{"compound": "wurtzite gallium(III) nitride", "system": "Re incorporated on the Ga sublattice, total spin moment of 0 μB in the +4 charge state and 1 μB in the +3 charge state", "method": "DFT-r2SCAN", "remark": "an unsure charge correction; one charge would lose its carrier to a band; such values missed their lab check", "PL FWHM (0 K, electron capture, initial charge +4) [eV]": 0.42}
{"compound": "the gas-phase reaction AuMe(OH2) → AuMe + H2O", "method": "a collision-limit estimate on CCSD(T)//PBE0-D3(BJ)", "remark": "not checked against measurements", "log10 of an upper bound on the high-pressure rate constant in s⁻¹ at 200 °C": 9.1, "log10 of an upper bound on the high-pressure rate constant in s⁻¹ at 300 °C": 10.3, "log10 of an upper bound on the high-pressure rate constant in s⁻¹ at 400 °C": 11.1}